Computed values

Compound & Space group & Theory & Remark & Heat of formation [eV atom⁻¹] \\
\hline
monoclinic Mg₄GeSe₂S₃ & Cm & PET-OMAD-S (machine-learned potential) & - & -1.2 \\
Mg5NbO6 & C2/m & MS-PBEl & - & -2.2 \\
CuFeI4 & I-4 & rev-vdW-DF2 & not the ground state; doubtful: it includes the strain energy of another functional's geometry & -0.4 \\
trigonal Mg-Pd compound Mg₂Pd & P3̄m1 & HSE06 & doubtful: it includes the strain energy of another functional's geometry & -0.6 \\